reduced-density amorphous InGaZnO$_{4}$ (ρ = 4.75 g cm⁻³), O atom (bonded to 2 Ga and 1 Zn at 1.83 to 1.94 Å), defect-free, quenched sample 7 by r2SCAN with semicore states (remark: such values missed their lab check; a learned potential made the glass) → ¹⁷O QCC (C_Q) 5.70 MHz